Calculated properties

formula	symmetry	method	remark	mixing enthalpy with respect to Cm Hf₂PtS₂Se₄ and Cm Hf₂PtS₂Te₄ [meV per atom]
Hf2PtS2TeSe3	Cm	PET-OMat-S (machine-learned potential)	doubtful: it includes the strain energy of another functional's geometry	28.02